First-principles data

r²SCAN on r²SCAN+rVV10 geometries run on bare (110)-oriented molybdenum surface, surface Mo atom (bonded to 10 Mo, and to C of the adsorbate; level with the adsorbate-free surface's top heavy atom) beside intact adsorbed CF3COOH, areal coverage of 0.89 per square nanometer finished: Bader charge of Mo (ground state) = 0.19 e, Bader charge of Mo (with the core hole, counting its charge) = -0.27 e